## (11-20)-oriented trigonal In2CO surface [P3m1], 7.4 Å thick film
PBE results
mean NN distance: 2.156 Å
distance between the top and bottom atomic planes of the slab: 6.108 Å
shortest nearest-neighbor distance: 2.116 Å

## TiHfSi2, thin (100)-oriented layer, ≈7-Å-thick layer with the outermost Ti substituted by W, indices in the ordered crystal's lattice basis
PBE results
mean NN distance: 2.490 Å
thickness between the outermost atoms: 5.835 Å
d_NN between a substituted site and the rest of the film: 2.428 Å

## (111)-oriented Cu3Au-type Ni3Mn surface, 6.1 Å thick film
PBEsol results
mean NN distance: 2.451 Å
distance between the top and bottom atomic planes of the slab: 4.140 Å
shortest nearest-neighbor distance: 2.444 Å

## (010)-oriented monoclinic BaNCSCl surface [P2_1/m], 11.4 Å thick film
PBEsol results
mean NN distance: 1.961 Å
distance between the top and bottom atomic planes of the slab: 9.808 Å
shortest nearest-neighbor distance: 1.184 Å

## (001)-oriented orthorhombic NiSi surface [Pnma], 11.2 Å thick film
PBE results
mean NN distance: 2.283 Å
distance between the top and bottom atomic planes of the slab: 9.793 Å
shortest nearest-neighbor distance: 2.254 Å

## (100)-oriented orthorhombic In2TeS surface [Pmn2_1], 6.3 Å thick film
PBEsol results
mean NN distance: 2.596 Å
distance between the top and bottom atomic planes of the slab: 4.813 Å
shortest nearest-neighbor distance: 2.373 Å

## Fe, thin (111)-oriented layer, thickness ≈ 12 Å, Mn substituted for the outermost Fe
PBEsol results
mean NN distance: 2.352 Å
thickness between the outermost atoms: 11.17 Å
d_NN between a substituted site and the rest of the film: 2.418 Å

## In2O3, thin (0001)-oriented layer, thickness ≈ 10 Å, Y substituted for the outermost In
PBE results
mean NN distance: 2.120 Å
thickness between the outermost atoms: 8.436 Å
d_NN between a substituted site and the rest of the film: 2.066 Å

## (110)-oriented tetragonal CoRuSi2 surface [P4/mmm], 6.2 Å thick film
PBE results
mean NN distance: 2.397 Å
distance between the top and bottom atomic planes of the slab: 4.179 Å
shortest nearest-neighbor distance: 2.295 Å

## (110)-oriented orthorhombic SnSiO4 surface [C222_1], 5.1 Å thick film
PBEsol results
mean NN distance: 1.705 Å
distance between the top and bottom atomic planes of the slab: 2.928 Å

## (001)-oriented rock-salt AgCl surface [Fm-3m], 11.2 Å thick film
PBE results
remark: doubtful
mean NN distance: 2.767 Å
shortest nearest-neighbor distance: 2.742 Å

## SnZrS2TeSe, ultrathin sheet
PBEsol results
mean NN distance: 2.613 Å
thickness between the outermost atoms: 3.382 Å
a-axis lattice constant: 7.472 Å
b: 7.534 Å
average bond length from Se to its 3 closest atoms: 2.721 Å
average bond length from Te to its 3 closest atoms: 2.957 Å